DFT results

At the r²SCAN level, La4O4S3 (space group Amm2) shows a mh* (∥ b) of 0.84 m₀, a m*h,∥c of 4.4 m₀ and a hole effective mass along [100] of 4.6 m₀.
According to r²SCAN+U+rVV10, FeGeF4 (space group C2/c) has a hole effective mass at 3° from the normal to the bc plane of 5.1 m₀.
At the r²SCAN+U level, CuNiF5 (space group P-1) shows a mh* at 5° from [01−1] of 0.22 m₀, a mh* (16° from a) of 0.72 m₀ and a mh* at 6° from [111] of 4.4 m₀.
According to r²SCAN+U, LiFeP3O9 (space group P212121) has a mh* (∥ b) of 35 m₀.
At the r²SCAN level, BaB2S4 (space group Cccm) shows a mh* (∥ b) of 0.76 m₀, a hole effective mass along [100] of 1.1 m₀ and a m*h,∥c of 1.2 m₀.
According to r²SCAN+rVV10, Rb2WSe4 (space group Pnma) has a mh* (∥ b) of 0.60 m₀, a m*h,∥c of 2.1 m₀ and a hole effective mass along [100] of 4.1 m₀.
At the r²SCAN+U level, MnIn(BF4)F2 (space group C2) shows a mh* (∥ b) of 2.5 m₀, a mh* at 16° from [101] of 4.5 m₀ and a mh* at 3° from [10−1] of 7.6 m₀.
According to r²SCAN+rVV10, C6H6N2O4S (space group P21) has a hole effective mass at 7° from the normal to the bc plane of 4.8 m₀, a mh* (∥ b) of 9.8 m₀ and an effective mass of holes at 7° to the c-axis of 23 m₀.
According to r²SCAN, Ca2Cu3O5 (space group Cmmm) has a hole effective mass along [100] of 0.33 m₀ and a mh* (∥ b) of 1.1 m₀.
According to r²SCAN+rVV10, C7H6K3N3O4PbS3 (space group P21/m) has a hole effective mass along [101] of 3.0 m₀ and a mh* (∥ b) of 3.2 m₀.
According to r²SCAN, Sc3IrO6 (space group R-3) has a basal-plane hole effective mass of 3.5 m₀ and a m*h,∥c of 4.8 m₀.
At the r²SCAN+rVV10 level, CsRb5Br6 (space group C2/m) shows a mh* (∥ b) of 3.5 m₀, a mh* at 10° from [101] of 3.5 m₀ and a mh* at 10° from [10−1] of 3.9 m₀.
At the r²SCAN+U level, Sr2InMoO6 (space group I4/mmm) shows a basal-plane hole effective mass of 4.8 m₀ and a m*h,∥c of 11 m₀.
At the r²SCAN+U level, LiMnFeO4 (space group Imma) shows a mh* (∥ b) of 0.82 m₀, a m*h,∥c of 2.1 m₀ and a hole effective mass along [100] of 5.3 m₀.
According to r²SCAN+U, Li3MnRhO6 (space group C2) has a hole effective mass at 8° from the normal to the bc plane of 3.2 m₀, a mh* (∥ b) of 3.4 m₀ and an effective mass of holes at 8° to the c-axis of 5.5 m₀.
According to r²SCAN, Am3CmZr4O14 (space group R-3m) has a basal-plane hole effective mass of 3.2 m₀.